crystal; symmetry; system; theory; remark; result
reaction [Cu(C2H7O7P2)(H2O)4]⁺ ⇌ [Cu(C2H6O7P2)(H2O)3] + H2O + H⁺ in aqueous solution; -; ligand, in any protonation state: 1-hydroxyethane-1,1-diphosphonate; ωB97M-V/C-PCM//B3LYP-D4 with no outer waters and a literature proton hydration energy; the same calculation in ωB97M-V/SMD missed its lab check; acid ionization constant (pK_a) at 25 °C -5.5
diamond (carbon); -; substitutional Ag, 1×10^20 uncharged defects per cm³, each with 3 unpaired electrons; PBEsol (partly with r2SCAN force constants) + T-matrix and Boltzmann transport; "the same calculation in r2SCAN missed its lab check; leaves out scattering by the defect's spin or reorientation; from a small supercell, whose images affect the defect strongly"; "average inverse relaxation time for phonon-defect scattering at 4 THz 17 ns⁻¹; average inverse relaxation time for phonon-defect scattering at 6 THz 440 ns⁻¹; average inverse relaxation time for phonon-defect scattering at 8 THz 46 ns⁻¹; average inverse relaxation time for phonon-defect scattering at 12 THz 48 ns⁻¹; average inverse relaxation time for phonon-defect scattering at 16 THz 110 ns⁻¹; average inverse relaxation time for phonon-defect scattering at 24 THz 110 ns⁻¹"
otherwise H-covered 4H-SiC(000-1) with bilayer steps; -; reaction SiHCl3(g) → SiCl3* + H* (dissociative adsorption) at two neighbouring atoms of a step's edge (bare Si and bare Si), 2.62 nm² cell; r2SCAN+rVV10; "not checked against measurements; a structure isn't fully relaxed; its electronic state is in doubt"; "reactant adsorption energy (negative if bound) -0.40 eV; product energy referenced to the separated reactants -3.03 eV"
α-quartz silica; P3_221; O-site N adjacent to Si-site Mg, charge 0, spin 1/2, about C1 symmetry, nucleus: Si with 4 O at 1.60 to 1.71 Å, 2.87 Å from the atom with the most spin; DD-PBE0 on HSE06 geometries; the isotropic part lacks core polarization; "isotropic part of the ²⁹Si hyperfine tensor -3.00 MHz; anisotropic ²⁹Si hyperfine constant b (A∥ = a + 2b) -1.97 MHz"
substitutional Cl at the O site in a-InGaZnO with In:Ga:Zn = 5:1:6; -; at an O site with original bond lengths of 1.94, 1.97 and 2.03 Å (Zn–O) and 2.10 Å (In–O); DD-PBE0; "a learned potential made the glass; not checked against measurements; one site in one model"; "reaction energy for filling the oxygen vacancy with ½Cl2 (charge state 0 → +1, Fermi level at the CBM, negative if favorable) -1.72 eV; reaction energy for filling the oxygen vacancy with ½Cl2 (charge state +2 → +1, Fermi level at the CBM, negative if favorable) -1.72 eV"
amorphous mixed oxide of indium, gallium and zinc in the atomic proportions 2:1:1; -; "Zn atom (bonded to 4 O; 3.62 Å from the defect) at an O vacancy (charge 0; the missing O was bonded to 1 In and 2 Ga; nearest metals In at 1.5 Å, Ga at 1.7 Å, Ga at 2.8 Å, Zn at 3.2 Å and Zn at 3.3 Å)"; LAK on r2SCAN geometries; "such values missed their lab check; a learned potential made the glass"; ⁶⁷Zn quadrupole coupling C_Q (eQV_zz/h) -22.8 MHz
low-density amorphous InGaZnO4 (mass density 5.53 g/cm³) containing an H_i defect; -; H bound to Zn/Ga at 1.64/1.96 Å, q = -1, no O closer to H than the one at 2.57 Å; r²SCAN; "a learned potential made the glass; this method's wavenumbers just missed their lab check"; "maximum harmonic vibrational wavenumber of H 1464 cm^-1; net Bader charge of H -0.44 e"
gas-phase dissociative ionization e⁻ + HtBu-amd → CH3C(NH)NC(CH3)3 + tBu⁺ + 2 e⁻; -; parent molecule: N,N'-di-tert-butylacetamidine; ωB97M-V//ωB97X-D3(BJ); -; thermodynamic threshold energy at 0 K 9.90 eV
zincblende SiGe; F-43m; H interstitial defect adjacent to a Si vacancy, an ordered alloy, charge -2, spin 1/2, about Cs symmetry, nucleus: Ge with 4 Si at 2.41 to 2.43 Å, 4.17 Å from the atom with the most spin, mean of 2 alike; HSE; -; "N↑ − N↓ in the atom's Voronoi cell 0.031 electrons; PAW-sphere s spin population of the atom 0.003 electrons; local p-channel spin population (PAW-sphere projection) 0.015 electrons; d-projected spin magnetization within the atom's PAW sphere 0.001 electrons"
Sn-alloyed polar Pca2₁ HfO2 with Sn on 6.25% of cation sites; -; cell relaxed to zero stress, single Hf30Sn2O64 SQS, all units switched together through Pbcm, oxygen penetrating the cation planes; HSE06 on r2SCAN+rVV10 geometries; -; computed VBM–CBM gap (at the transition state) 5.49 eV
amorphous HfO2 with 6.7 OH per nm²; -; "reaction [C4H9S]* + HfCp2Me2 → Me* + [C4H9S]Hf(C5H5)2Me (HfCp2Me2 = bis(cyclopentadienyl)dimethylhafnium) at a full inhibitor layer of butanethiol (bound by BuSH + OH* → C4H9S* + H2O; 3.3 per nm²), 1.19 nm² cell"; ωB97M-V//r2SCAN+rVV10; "not checked against measurements; one patch of a glass that a learned potential made; the separated products may be too high"; overall reaction energy, separated reactants to separated products 0.36 eV
an adlayer of CH3O on Al/Ni-terminated NiAl(110); -; 0.94 nm² cell; rev-vdW-DF2; -; "Φ(θ = 1.1 nm⁻²) 4.26 eV; layer-averaged Bader charge of the adsorbates at a surface density of 1.1 nm⁻² -0.87 e; Φ(θ = 3.2 nm⁻²) 3.42 eV; layer-averaged Bader charge of the adsorbates at a surface density of 3.2 nm⁻² -0.89 e; Φ(θ = 4.3 nm⁻²) 3.16 eV; layer-averaged Bader charge of the adsorbates at a surface density of 4.3 nm⁻² -0.90 e"
a single Mo adatom on W(110) with Au in a quarter of its top layer; -; -; transition-state theory on r2SCAN+rVV10; "not checked against measurements; the added element's arrangement is assumed; the prefactor is assumed, and may be tenfold off"; "single-path rate of place exchange between adatom and surface atom at 25 °C 0.00019 s⁻¹; single-path rate of place exchange between adatom and surface atom at 100 °C 0.39 s⁻¹; single-path rate of place exchange between adatom and surface atom at 250 °C 2300 s⁻¹; single-path rate of place exchange between adatom and surface atom at 400 °C 290000 s⁻¹"
amorphous oxide of Ga and Zn in the atomic ratio 5:1; -; "metal with a share of the trapped electrons at interstitial H (charge -1; with two electrons trapped on metals)"; HSE06 ΔSCF on r2SCAN geometries; "not checked against measurements; a learned potential made the glass; without the cell's charged background, about 0.2 eV higher per unit of positive charge; some sites may ionize in a larger cell; some sites include a lasting rearrangement of the glass; most sites are probably less stable than at charge +1"; "mean Ga 2p core-level binding-energy shift over 12 Ga sites (relative to the Ga mean in the defect-free film) -0.61 eV; Ga 2p XPS binding-energy shift from the element's average in the defect-free film (lowest of 12 sites occupied by Ga) -1.12 eV; ΔBE(Ga 2p) relative to the Ga mean in the defect-free film (max of 12 Ga sites) 0.05 eV"
amorphous indium gallium oxide (In:Ga = 1:2 in atomic ratio) with interstitial oxygen; -; at a site where it rests at charge 0 as a peroxide ion, with O bonded to Ga at 1.90 Å, Ga at 1.97 Å, and O bonded to In at 2.15 Å, In at 2.26 Å, Fermi level at the conduction band minimum, against ½O2; HISS; "a learned potential made the glass; not checked against measurements, and a related check on crystals missed; a single hole may be bound too weakly; one site in one model"; energy required to form the defect in charge state -1 -0.07 eV
Mo(110) with its terrace covered by 3.6 F per nm²; -; etch step *MoOF2 + *F → MoOF3(g) (the Mo is an adatom, and takes F from the terrace), cell area 1.12 nm²; rev-vdW-DF2//r2SCAN+rVV10; not checked against measurements; ΔE_rxn with the product adsorbed in its lowest-energy form found 0.15 eV
interstitial O in amorphous In-Ga-Zn oxide (In:Ga:Zn = 4:1:1); -; at a site where it rests at charge 0 as a peroxide ion, with O bonded to Zn at 2.01 Å, In at 2.21 Å, In at 2.65 Å, and O bonded to In at 2.20 Å, In at 2.26 Å; HSE; "a learned potential made the glass; not checked against measurements, and a related check on crystals missed; one site in one model; includes a lasting rearrangement of the glass"; E(0/2−) - E_VBM 2.00 eV
HfSiO4; I41/amd; B on Si's site next to interstitial H, charge 0, C1 symmetry, atom: the defect's B, with 3 O as neighbours; r²SCAN; -; "highest single-atom vibrational wavenumber with all other atoms frozen 1073 cm^-1; Einstein wavenumber along the intermediate principal axis (all other atoms fixed) 948 cm^-1; Einstein wavenumber along the softest principal axis (all other atoms fixed) 576 cm^-1"
monoclinic HZO; Pc; H interstitial defect adjacent to Hf-site Sc, polar orthorhombic phase, Hf and Zr in alternate (001) planes, charge 0, C1 symmetry, local vibrational mode: the 2nd highest of 3, a bend or wag of H across its bond to O; HSE06 at r2SCAN's lattice; -; ω_harm 914 cm^-1
WC; P-6m2; free-standing 1.75 nm thick (11-20) film, 12 atomic layers, 300 K, current along [1-100]; RPBE on rescaled r2SCAN geometries; "not checked against measurements; functionals differ widely on its moments; another spin state competes"; "ballistic electrical conductance per unit width with a rigid -0.2 eV shift of the Fermi level 6.32 G₀/nm; ballistic electrical conductance per unit width with a rigid -0.1 eV shift of the Fermi level 6.06 G₀/nm; ballistic electrical conductance per unit width with a rigid +0.1 eV shift of the Fermi level 7.01 G₀/nm; ballistic electrical conductance per unit width with a rigid +0.2 eV shift of the Fermi level 6.64 G₀/nm"
Al + Ca system (two neutral atoms in free space); -; most stable electronic state found, E = 0 for the dissociated atoms; scalar-relativistic ωB97M-V; not checked against measurements; "interaction potential at an internuclear distance of 0.15 Å 9323.3 eV; interaction potential at an internuclear distance of 0.2 Å 5358.7 eV; interaction potential at an internuclear distance of 0.25 Å 3369.4 eV; interaction potential at an internuclear distance of 0.3 Å 2291.3 eV; interaction potential at an internuclear distance of 0.35 Å 1654.4 eV; interaction potential at an internuclear distance of 0.4 Å 1184.9 eV"
a-Ta2O5 with an OH site density of 4.7 sites/nm²; -; reaction Hf(OiPr)4 → Hf(OiPr)3* + OiPr* (Hf(OiPr)4 = tetraisopropoxohafnium), supercell area of 1.27 nm²; HSE06-D3(BJ)//r2SCAN+rVV10; "r2SCAN+rVV10 missed its lab check on barriers; crowded by its periodic images; one patch of a glass that a learned potential made; the saddle may be that of another motion; the slab has a lower form"; saddle-point energy relative to the isolated reactants -2.02 eV
copper interstitial in amorphous GeSe; -; charge state q = 0, arithmetic mean over cells; r²SCAN; "not checked against measurements; a learned potential made the glass; charge or spin leaves the guest in some cells; an electronic state is unsure"; migration energy barrier to a distance of 10 Å, referenced to the lowest site 0.89 eV
ligand-exchange pathway from SiBr4 + SiH2Cl2 to SiBr3Cl + SiH2BrCl in the gas phase; -; -; PW6B95-D3(BJ)//ωB97X-D3(BJ); not checked against measurements; heat of reaction ΔH at 298 K 0.1 kJ mol⁻¹
the reaction Al(N(CH3)2)3Cl* → Al(N(CH3)2)3* + Cl* on Al/Co-terminated CoAl(110); -; -; harmonic transition-state theory on RPBE//rev-vdW-DF2; -; "log10(kf/s⁻¹) at 200 °C 11.3; log10(kf/s⁻¹) at 300 °C 11.7; log10(kf/s⁻¹) at 400 °C 12.0; 300 °C reverse rate constant per site at unit coverages, log10(k/s⁻¹) 1.4"
CHCCHCHCCH_ads on ruthenium (10-11); -; -; r2SCAN+rVV10//rev-vdW-DF2; the same calculation in rev-vdW-DF2 missed its lab check; "surface binding energy of the adsorbate, Eb (negative if bound) -7.49 eV; formation energy referenced to gas-phase CH4 and H2 5.11 eV"
polar o-HfO2 with 12.5% of the cations replaced by Bi and 3.12% of the O sites left vacant as compensation; -; no applied stress, one SQS realization with cell contents Hf28Bi4O62; r2SCAN+rVV10; -; "crystal density 10.301 g/cm³; effective polar phonon frequency ω_eff 284 cm^-1"
a Ge vacancy near the interface of pseudomorphic Si0.75Ge0.25 on Si(001); -; 0.7 Å into the Si0.75Ge0.25 from interface 1, at a site bonded to 4 Si; HSE; one site in one model; "total spin moment in charge state 0 0.00 Bohr magnetons; shortest Si···Si separation across the vacancy, charge state 0 2.85 Å"
cubic cobalt monosilicide; P2_13; Co interstitial; RPBE; not checked against measurements; effective defect formation energy in the stoichiometric compound at 300 °C 4.06 eV
uncovered amorphous Al2O3 surface; -; reaction Al* + 3 CH3OH(g) → Al vacancy holding 3 H + Al(OCH3)3(g) at a top Al atom (originally bonded to 3 O), cell area 1.11 nm²; rev-vdW-DF2//r2SCAN+rVV10; "r2SCAN+rVV10 missed its lab check on which materials etch; one patch of a glass that a learned potential made"; energy of the overall reaction per atom removed -1.12 eV
saturated AlN(10-10) with one Al–NH2 bond per topmost Al and one N–H bond per topmost N; -; "band of the Mo-O stretch of O bonded to Mo (mixed with the twist of NH2 bonded to Al and Mo; bend of NH bonded to three Al; the lower in wavenumber of 2 such; one mode per cell) at the reacting site after the step N-H* + MoO2Cl2 → N-MoO2Cl* + HCl, simulation cell of 0.9 nm²"; r2SCAN+rVV10; "not checked against measurements; the product may have lower forms"; IR intensity per cell with the field normal to the surface 25 km/mol
splitting of surface-bound SiH3Cl into adsorbed SiH2Cl and one hydrogen adatom on the silicon-terminated (112) face of tetragonal MoSi2 precovered with 14.5 fluorine atoms per square nanometer; -; A = 1.24 nm²; RPBE//rev-vdW-DF2; "the surface itself rearranges; the layer has a lower arrangement that the search missed; the layer rearranges into a higher form than its reference, and a lower one may exist; may include a further rebuilding of the surface; the reactant is unbound in this method, so this means little"; reaction barrier measured from the adsorbed reactant 1.82 eV